Computed values

* oxygen on Ru(0001), after 1 L of O2 at 350 K: kinetic Monte Carlo on BEEF-vdW (VASP) oxygen coverage 0.23 ML
* O_ads on V(110) (O2 dose 1000 L, dosing temperature 600 K): kinetic Monte Carlo on PET-MAD (a learned potential) oxygen coverage 0.99 ML
* chemisorbed O on 1 ML Pt/Ru(0001) after dosing 30 L of O2 at 200 K: kinetic Monte Carlo on PET-MAD (a learned potential) oxygen coverage 0.47 ML
* chemisorbed O on 1 ML Pt/Ir(111) after dosing 300 L of O2 at 600 K: kinetic Monte Carlo on r²SCAN (VASP) oxygen coverage 0.00 ML
* oxygen on Rh(111), after 1000 L of O2 at 250 K: kinetic Monte Carlo on the mean of r²SCAN and BEEF-vdW oxygen coverage 0.50 ML
* O_ads on Pt(111) (O2 dose 300 L, dosing temperature 600 K): kinetic Monte Carlo on r²SCAN (VASP) oxygen coverage 0.15 ML
* O_ads on W(110) (O2 dose 50 L, dosing temperature 350 K): kinetic Monte Carlo on r²SCAN (our DFT code) oxygen coverage 0.57 ML
* O_ads on Al(111) (O2 dose 300 L, dosing temperature 600 K): kinetic Monte Carlo on r²SCAN (our DFT code) oxygen coverage 0.98 ML
* O_ads on Nb(110) (O2 dose 3 L, dosing temperature 350 K): kinetic Monte Carlo on PET-MAD (a learned potential) oxygen coverage 0.59 ML
* O_ads on Re(0001) (O2 dose 1000 L, dosing temperature 250 K): kinetic Monte Carlo on r²SCAN (VASP) oxygen coverage 0.76 ML
* O_ads on Zr(0001) (O2 dose 3 L, dosing temperature 300 K): kinetic Monte Carlo on PET-MAD (a learned potential) oxygen coverage 0.66 ML
* O_ads on Ir(111) (O2 dose 3 L, dosing temperature 400 K): kinetic Monte Carlo on PET-MAD (a learned potential) oxygen coverage 0.51 ML